First-principles data

Formula & Space group & Case & Functional & Phonon-limited resistivity at 300 K along the best direction in r2SCAN, with any correction for spin-orbit coupling [μΩ cm] & Ratio of the highest to the lowest resistivity by direction in r2SCAN, with any correction for spin-orbit coupling & Phonon-limited resistivity at 77 K by Ziman's formula in r2SCAN, with any correction for spin-orbit coupling [μΩ cm] & Rise of the phonon-limited resistivity with temperature at 300 K in r2SCAN, with any correction for spin-orbit coupling [% per K] & Drude lifetime of the electrons at 300 K in r2SCAN, with any correction for spin-orbit coupling [fs] & Plasma energy in r2SCAN, with any correction for spin-orbit coupling [eV] \\
\hline
hexagonal chromium phosphide & P-6m2, No. 187 & spin-orbit: if heavy & r²SCAN & 21.26 & 1.02 & 1.73 & 0.414 & 12.0 & 4.37 \\